Computed values

Cs₂CaTa₂O₇ in I4/mmm
functional: r2SCAN
DOS effective mass m_d* of the conduction band: 1.1 m0
effective density of states at the conduction band edge at 300 K: 2.8e+19 per cm³
energy separation between the two lowest conduction bands: 0.13 eV
hole eff. mass: 3.1 m0
DOS effective mass m*_DOS (holes): 7.5 m0
effective density of states in the valence band at 300 K: 5.2e+20 per cm³